Task: estimate the BLYP result for neutral Sr(i) in orthorhombic BaSrHf2O6 [#65] (30-atom cell, from the pure elements) (remark: doubtful: it includes the strain energy of another functional's geometry).
Answer: formation energy 7.55 eV

Q: What does DFT-PBE give for neutral C(i) in wurtzite zinc selenide (36-atom cell, Zn-rich)?
A: The formation energy is 5.17 eV.

Q: What does DFT-PBEsol give for a neutral W vacancy in WAl5 [P6322] (48-atom cell, W-rich) (remark: doubtful: it includes the strain energy of another functional's geometry)?
A: The formation energy is 2.66 eV.

Q: What does PBE+rVV10L give for neutral O(i) in trigonal W2S3Se [#156] (24-atom cell, from the pure elements) (remark: doubtful: it includes the strain energy of another functional's geometry)?
A: The formation energy is 0.79 eV.